Compound & System & Theory & Remark & Effective coordination number in cation layer 7, counted from the surface with the higher vacuum level & Effective coordination number in cation layer 8, counted from the surface with the higher vacuum level \\
\hline
unsupported 8-cation-layer Hf$_{0.5}$Zr$_{0.5}$O$_2$ (101) slab cleaved from the tetragonal P42/nmc phase & indexed on a 3.6 × 3.6 × 5.2 Å cell, Hf and Zr in alternate planes, in-plane lattice relaxed, with areas as cut, bare & r2SCAN+rVV10 & not checked against measurements & 7.2 & 6.5 \\